With r²SCAN, we obtain for a Ga atom (bonded to 4 O; 3.68 Å from the defect) at an O vacancy holding two H (charge 0; as two H on metals; the missing O was bonded to 2 In, 1 Ga and 1 Zn; nearest metals Ga at 1.7 Å, Zn at 2.1 Å, In at 2.5 Å, In at 2.8 Å and Ga at 2.9 Å) in low-density amorphous InGaZnO4 (5.53 g/cm³) (remark: such values missed their lab check; a learned potential made the glass) a quadrupole interaction constant C_Q of the ⁷¹Ga nucleus of -7.7 MHz and an asymmetry parameter η of the electric field gradient tensor of 0.28.